{"formula": "OsAl", "sg": "Pm-3m", "case": "Co migration by the vacancy mechanism, on Al's site, paired with a vacancy of Al", "xc": "RPBE on r2SCAN geometries", "remark": "in the lowest pair an atom of Os has filled the Al vacancy and left its own site empty", "μ(Co) in the lowest-energy state [Bohr magnetons]": 0.95}
{"formula": "hexagonal Ti", "sg": "#194", "case": "Ti-site Co at the energy barrier top for 1/3[-12-10] shear on (10-10)", "xc": "r2SCAN", "remark": "this method probably overstates the magnetism", "μ(Co) at the nearest site to the fault plane [Bohr magnetons]": 1.49, "local magnetic moment on Co in the bulk-like region away from the fault [Bohr magnetons]": 1.53}